Formula, Space group, System, Method, Net spin moment of the cell [μB], Largest spin moment on one atom [μB]
zinc-blende BeS, F-43m, "Rh substituting for Be, 1 in 27", r2SCAN+D3(BJ)-ATM, 3, 1.560